Calculated properties

Calculations on a Hf-for-Bi substitution (Hf<sub>Bi</sub>) in a sheet of Bi<sub>2</sub>NiF<sub>8</sub> (1 in 6) with HISS (remark: not the ground state) yield an EA of 3.53 eV.

With PET-OMat-S+D3(BJ) (machine-learned potential), we obtain for YHBrI (P63mc) an incompressibility of 31 GPa.

Calculations on monoclinic aluminum niobate with HISS yield a calculated widest DOS gap near the Fermi level E<sub>F</sub> of 6.020 eV and a calculated energy of the lowest unoccupied state relative to the highest occupied state of 6.020 eV.

Calculations on trigonal ZnHg<sub>2</sub>Te<sub>3</sub> (P3m1) with DFT-r2SCAN yield a formation energy per atom of -0.30 eV atom⁻¹.

With DFT-r2SCAN, we obtain for the (110) surface of LiMgPdSn (F-43m) (6.8 Å film) an E<sub>vac</sub> − E<sub>F</sub> of 3.91 eV.

Calculations on monoclinic Ca<sub>8</sub>As<sub>4</sub>BrClI<sub>2</sub> (P2/m) with DFT-r2SCAN yield a formation energy per atom of -1.79 eV atom⁻¹.

Calculations on trigonal W2SSeTe2 (P3m1) with r²SCAN+rVV10 yield a unit cell dimension a of 3.386 Å and a lattice parameter c of 13.56 Å.

With DFT-r2SCAN, we obtain for a tetragonal AlTi<sub>8</sub>(001) slab (I4/mmm) (5.9 Å film) a surface energy σ of 1.87 J/m^2.